Pnnm RuP2(101) on Pm-3m CsCl(100) / r2SCAN+rVV10 with HSE06 band edges / valence offset (film less substrate): 3.30 eV / conduction offset (film less substrate): -2.25 eV